Computed values

* AuSi₂P₃ (Cc, #9): r2SCAN+rVV10 volume 18.9 Å3/atom